r²SCAN run on BaSbGaS4 (P21/m, monoclinic) finished: calculated largest gap near EF = 2.315 eV, calculated occupied-unoccupied gap = 2.315 eV
HSEsol run on InAgNi2 (P-3m1, trigonal), germanium substituting for indium (Ge_In) (6-fold site), 1 in 9 finished: density of states N(E) averaged over approximately EF ± 0.4 eV = 0.413 states/eV per atom